ordered Ge0.75Si0.25 (P-1) by DFT-LDA → calculated maximum gap around the Fermi energy 0.321 eV, calculated HOMO-LUMO gap 0.321 eV
Ca2BiAs(110) surface (P4/mmm), 12.5 Å thick film by WC (remark: doubtful: it includes the strain energy of another functional's geometry) → E_surf 0.6 J/m2
InSn2(001) surface (I4/mmm), 22.1 Å thick film by MACE-MPA-0 (machine-learned potential) → E_surf 0.4 J/m2
ThFeH6 (R-3m), Y_Th, 1/4 substitution by RS-DDH → calculated maximum gap around the Fermi energy 1.158 eV, calculated HOMO-LUMO gap 0.000 eV, cell spin magnetic moment 1 μB, highest spin moment of any atom 0.458 μB
HfMoO4 (Cmmm), Vac_Hf[0], 24-atom simulation cell by r2SCAN+D3(BJ)-ATM (remark: doubtful: the average over energy may be far from the value at the Fermi level itself, and can even change the other way) → D(E) averaged from about 0.4 eV below to about 0.4 eV above E_F 0.139 states/eV per atom
HfNi8 (I4/mmm), (100) surface, 7.6 Å film by MS1 (remark: doubtful: it includes the strain energy of another functional's geometry) → E_surf 2.3 J/m2
CsRbV2N4 (F-43m) by MACE-MPA-0 (machine-learned potential) → heat of formation -0.8 eV atom⁻¹
Zr6C5O (C2/m), (010) surface, 9.9 Å film by MACE-MPA-0 (machine-learned potential) → E_surf 3.4 J/m2
Nb2AuC (R-3m), Cd_Au, 1/7 substitution by MS-PBEl (remark: doubtful: it includes the strain energy of another functional's geometry) → substitutional energy 0.4 eV
HfPdAgIn (F-43m), (110) surface, 4.7 Å film by r2SCAN meta-GGA → WF 4.2 eV
Ru2Al3(110) surface (I4/mmm), 4.3 Å thick film by r2SCAN+rVV10 (remark: doubtful: it includes the strain energy of another functional's geometry) → E_surf 2.5 J/m2
CaCuF5 (C2/c) by DFT (PBEsol) (remark: not the ground state; doubtful: the moment doesn't fit the electron count, so bands are partly filled on this k-mesh) → D(E) averaged from about 0.4 eV below to about 0.4 eV above E_F 0.294 states/eV per atom, spin polarization near the Fermi level 51.27 %, highest spin moment of any atom 0.697 μB
Li2UN2 (P-3m1), (11-20) surface, 3.4 Å film by HSEsol → net magnetization 0.4 μB per atom
Mg3BeCd2Se6 (P1) by HSE06 hybrid DFT → density ρ 4.275 g/cc, average nearest-neighbour interatomic distance 2.442 Å, lattice parameter a 7.169 Å, cell length b 7.167 Å, length of lattice vector c 7.197 Å, average bond length from Be to its 4 closest atoms 2.280 Å
ordered Hf0.875Ti0.125C (P4/mmm), Vac_Hf[0] (site 4 of 4), 32-atom simulation cell by r2SCAN+D3(BJ)-ATM → D(E) averaged from about 0.4 eV below to about 0.4 eV above E_F 0.226 states/eV per atom
SbTeCl, Vac_Sb[0] in a sheet, 36-atom simulation cell by DFT-LDA → cell spin magnetic moment 0.975 μB, highest spin moment of any atom 0.328 μB